Computed values

According to PBEsol, a free-standing 2D crystal of Mo1 S2 (+1.2% biaxial strain in its plane) has an average distance from each atom to its closest neighbor of 2.399 angstrom, a thickness between the outermost atoms of 3.092 angstrom, a smallest first-neighbour distance of sulfur of 2.399 angstrom and a longest center-to-vertex distance in the S coordination polyhedron of 2.399 angstrom.